ωB97M-V/SMD//B3LYP-D4 with no outer waters run on [Ba(C3H2O4)(OH)(H2O)5]⁻ anion in water, distorted capped trigonal prismatic, singlet, ligand bound by 1 carboxyl O; ligand, in any protonation state: malonate finished: Wiberg bond order of the Ba–O(carboxyl) bond = 0.05, Ba–hydroxido Wiberg BO = 0.07, Wiberg bond index for Ba–O(aqua) = 0.04